Simulation summary

Formula, Case, Functional, Remark, "Removal energy at the easiest site found, with any ligands taken from the surface [eV]"
"Si(110), with one H on each top Si atom, after adsorbing 1.6 HF per nm²", "removal of one surface atom as SiF2(g), 1.25 nm² cell", r2SCAN+rVV10, "not checked against measurements; a rebuilt layer, which a real surface needn't reach; an upper bound", 1.83
"initially bare In0.5Ga0.5As(110), after adsorbing 8.2 Cl per nm²", "removal of one surface atom as AsCl3(g), 1.46 nm² cell", RPBE//r2SCAN+rVV10, "not checked against measurements; a rebuilt layer, which a real surface needn't reach; an upper bound; the alloy is an ordered stand-in", 1.07